Task: estimate the LDA result for hexagonal Ga₂TeSe [P6̄m2, No. 187] (+1.2% (0001) biaxial strain).
Answer: mean atomic volume 26.8 Å³/atom

Q: What does PBEsol give for rhombohedral Mn₂ZrSnO₆ [R3, No. 146]?
A: The E_form is -2.09 eV per atom.